Computed values

Formula; Space group; Case; Functional; Remark; Result
10^17.7 cm⁻³ Li-doped ZnSe from growth at 1000 °C and anion share 1; -; -; VASP (PBEsol with hybrid band edges); -; "log10 of the compensating charge per cm³ 17.24; supersaturation -0.708 eV"
L12 PtAu3; -; -; r2SCAN+rVV10; -; volume 16.6 Å³/atom
tetragonal Yb2Pd2Cd intermetallic; P4/mbm, tetragonal; (201) surface; r2SCAN; -; work function 3.33 eV
SiO2(0.5 nm)/HfO2(1.8 nm)/HfN heterostructure whose capping and oxygen planes respectively contain 1 Sr and 2 N atoms; -; -; our DFT code (r2SCAN); -; "threshold voltage -0.0130 V; log10 of the gate leakage -1.39 A/cm²; effective work function 4.18 eV"
rhombohedral Tl2CuRhCl6 (thallium copper rhodium chloride); R3, rhombohedral; -; r2SCAN+rVV10; -; volume 23.8 Å³/atom
hexagonal Pt2In2Pb intermetallic; P6_3/mmc, hexagonal; -; r2SCAN; -; "density 12.40 g/cm³; energy above competing phases 33 meV/atom; cohesive energy 4.27 eV/atom; states at Fermi level 0.35 per eV per atom"
hexagonal ScMg3 intermetallic; P6_3/mmc, hexagonal; -; r2SCAN; -; volume 22.8 Å³/atom
Sr3Pd13Sb2; P4/mmm; -; r2SCAN; -; volume 18.8 Å³/atom
Ge2SeS; Pmc21; -; r2SCAN+D4; -; volume 22.6 Å³/atom
trigonal RbHo3Al10C10 (rubidium holmium aluminum carbide); P-3m1, trigonal; (0001) surface; HSE06, with the vacuum from r2SCAN; 4f levels left out; "ionisation energy by HSE06 1.88 eV; electron affinity by HSE06 1.15 eV"
tetragonal B4CO4; I-4, tetragonal; -; HSE06; -; calculated band gap 7.04 eV
cubic CdSc2O4 (cadmium scandium oxide); Fd-3m, cubic; -; LDA; -; density 5.08 g/cm³
tetragonal lithium calcium silicate; I-42m, tetragonal; -; r2SCAN; -; formation energy -2.91 eV/atom
In2O3: In2O3 with 1 Al, 1 N and 2 H added, and 1 In removed, in charge state −1, structure a162a1; -; -; our DFT code (PBEsol); -; energy from the start -3.30 eV
orthorhombic HfSnO4 (hafnium tin oxide); Pmn2_1, orthorhombic; -; r2SCAN+rVV10; -; volume 12.2 Å³/atom
Ba2OBr2; Ibam; -; r2SCAN; -; formation energy -2.73 eV/atom